## Zr2InN (space group P63/mmc)
PBEsol results
average volume per atom: 17.0 Å³ per atom